MoC (molybdenum carbide) (space group #187), Ni diffusion via vacancies, on C's site, paired with a vacancy of C, rich limits set by the pure elements or spontaneous vacancies, ignoring other compounds by optB86b-vdW on r²SCAN geometries (remark: the same calculation in r2SCAN missed its lab check; diffusion in real samples may be far faster) → Ea for diffusion, equilibrium cv, Mo-rich 3.26 eV, Ea for diffusion, equilibrium cv, C-rich 3.71 eV
Au (space group #225), W diffusion via vacancies, on Au's site, paired with a vacancy of Au by optB86b-vdW on r²SCAN geometries (remark: the same calculation in r2SCAN missed its lab check on differences between solutes) → Q with thermal equilibrium vacancies 2.27 eV, activation energy for diffusion with a frozen-in vacancy concentration 1.66 eV
TiSi₂ (titanium silicide) (space group #63), Zr diffusion via vacancies, on Ti's site, paired with a vacancy of Ti, axes a < c < b, rich limits set by the pure elements or spontaneous vacancies, ignoring other compounds by optB86b-vdW on r²SCAN geometries (remark: the same calculation in r2SCAN missed its lab check; an upper bound; diffusion in real samples may be far faster) → Ea for diffusion, equilibrium cv, Ti-rich 8.09 eV, Ea for diffusion, equilibrium cv, Si-rich 6.39 eV
VN (space group P-6m2), Li migration by the vacancy mechanism, on V's site, paired with a vacancy of V, rich limits set by the pure elements or spontaneous vacancies, ignoring other compounds by r2SCAN meta-GGA (remark: this method missed its lab check; a structure wasn't relaxed in its final electronic state; diffusion in real samples may be far faster) → Ea for diffusion, equilibrium cv, V-rich 6.32 eV, Ea for diffusion, equilibrium cv, N-rich 3.61 eV
TiAlN₂ (titanium aluminum nitride) (space group #141), vacancy-mediated In diffusion on the N sublattice, an ordered alloy by r2SCAN meta-GGA (remark: this method missed its lab check; an upper bound; diffusion in real samples may be far faster) → diffusion activation energy at the equilibrium vacancy concentration, N₂ reference 5.92 eV
TaN (tantalum nitride) (space group #189), Zn diffusion via vacancies, on Ta's site, paired with a vacancy of Ta, rich limits set by the pure elements or spontaneous vacancies, ignoring other compounds by optB86b-vdW on r²SCAN geometries (remark: the same calculation in r2SCAN missed its lab check; may not be converged with the cell's size; diffusion in real samples may be far faster) → Ea for diffusion, equilibrium cv, Ta-rich 6.92 eV, Ea for diffusion, equilibrium cv, N-rich 4.24 eV
Ni2Al3 (space group P-3m1), Zn migration by the vacancy mechanism, on Ni's site, paired with a vacancy of Ni, rich limits set by the pure elements or spontaneous vacancies, ignoring other compounds by r2SCAN meta-GGA (remark: this method missed its lab check; an upper bound; diffusion in real samples may be far faster) → Ea for diffusion, equilibrium cv, Ni-rich 4.95 eV, Ea for diffusion, equilibrium cv, Al-rich 3.35 eV
Mo₂C (molybdenum carbide) (space group #60), Ta diffusion via vacancies, on Mo's site, paired with a vacancy of Mo, axes a < c < b, rich limits set by the pure elements or spontaneous vacancies, ignoring other compounds by PBEsol on r²SCAN geometries (remark: the same calculation in r2SCAN missed its lab check; diffusion in real samples may be far faster) → Ea for diffusion, equilibrium cv, Mo-rich 5.67 eV, Ea for diffusion, equilibrium cv, C-rich 5.36 eV
NbSi₂ (niobium silicide) (space group #180), Os diffusion via vacancies, on Nb's site, paired with a vacancy of Nb, rich limits set by the pure elements or spontaneous vacancies, ignoring other compounds by PBEsol on r²SCAN geometries (remark: the same calculation in r2SCAN missed its lab check; an upper bound; diffusion in real samples may be far faster) → Ea for diffusion, equilibrium cv, Nb-rich 8.67 eV, Ea for diffusion, equilibrium cv, Si-rich 6.69 eV
Ti₂AlC (titanium aluminum carbide) (space group #194), In diffusion via vacancies, on Al's site, paired with a vacancy of Al by RPBE on r²SCAN geometries (remark: the same calculation in r2SCAN missed its lab check; diffusion in real samples may be far faster) → diffusion activation energy at the equilibrium vacancy concentration, bulk Al reference 3.46 eV
Ti₂AlN (titanium aluminum nitride) (space group #194), Cd diffusion via vacancies, on Al's site, paired with a vacancy of Al by optB86b-vdW on r²SCAN geometries (remark: the same calculation in r2SCAN missed its lab check; diffusion in real samples may be far faster) → diffusion activation energy at the equilibrium vacancy concentration, bulk Al reference 3.80 eV
RhSi (rhodium silicide) (space group #62), W diffusion via vacancies, on Rh's site, paired with a vacancy of Rh, axes b < a < c, rich limits set by the pure elements or spontaneous vacancies, ignoring other compounds by RPBE on r²SCAN geometries (remark: the same calculation in r2SCAN missed its lab check; an upper bound; diffusion in real samples may be far faster) → Ea for diffusion, equilibrium cv, Rh-rich 5.01 eV, Ea for diffusion, equilibrium cv, Si-rich 3.43 eV
HfC (hafnium carbide) (space group #225), Ag diffusion via vacancies, on C's site, paired with a vacancy of C, rich limits set by the pure elements or spontaneous vacancies, ignoring other compounds by RPBE on r²SCAN geometries (remark: the same calculation in r2SCAN missed its lab check; diffusion in real samples may be far faster) → Ea for diffusion, equilibrium cv, Hf-rich 3.41 eV, Ea for diffusion, equilibrium cv, C-rich 4.53 eV
W (space group Im-3m), Bi migration by the vacancy mechanism, on W's site, paired with a vacancy of W by r2SCAN meta-GGA (remark: this method missed its lab check on differences between solutes) → Q with thermal equilibrium vacancies 4.83 eV, activation energy for diffusion with a frozen-in vacancy concentration 1.22 eV
IrSi (iridium silicide) (space group #62), Pd diffusion via vacancies, on Si's site, paired with a vacancy of Si, axes b < a < c, rich limits set by the pure elements or spontaneous vacancies, ignoring other compounds by optB86b-vdW on r²SCAN geometries (remark: the same calculation in r2SCAN missed its lab check; an upper bound; diffusion in real samples may be far faster) → Ea for diffusion, equilibrium cv, Ir-rich 2.51 eV, Ea for diffusion, equilibrium cv, Si-rich 3.81 eV
Os-Al compound OsAl (space group #221), Ca diffusion via vacancies, on Os's site, paired with a vacancy of Os, rich limits set by the pure elements or spontaneous vacancies, ignoring other compounds by RPBE on r²SCAN geometries (remark: the same calculation in r2SCAN missed its lab check; an upper bound; diffusion in real samples may be far faster) → Ea for diffusion, equilibrium cv, Os-rich 3.58 eV, Ea for diffusion, equilibrium cv, Al-rich 2.86 eV